DFT results

1. reactant complex (RC) of the protolysis TaI5(g) + H2O2(g) → Ta(OOH)I4(g) + HI(g), spin-zero state: ωB97X-D3(BJ) r_Ta–I (bond cleaved in the reaction) 2.71 Å, Mayer bond order of the Ta–I bond broken in the reaction 1.08, r_H–O (bond cleaved in the reaction) 0.98 Å, Mayer bond order of the H–O bond broken in the reaction 0.92, separation of the tantalum and oxygen atoms between which the reaction forms a bond 2.37 Å, Mayer bond order of the Ta–O bond formed in the reaction 0.36
2. pre-reactive complex for gas-phase ligand exchange between TaH3I2 and BH3 to form TaH4I and BH2I, spin-zero state: ωB97X-D3(BJ) r_Ta–I (bond cleaved in the reaction) 2.64 Å, Mayer bond order of the Ta–I bond broken in the reaction 1.19, r_B–H (bond cleaved in the reaction) 1.28 Å, Mayer bond order of the B–H bond broken in the reaction 0.61, separation of the tantalum and hydrogen atoms between which the reaction forms a bond 1.96 Å, Mayer bond order of the Ta–H bond formed in the reaction 0.35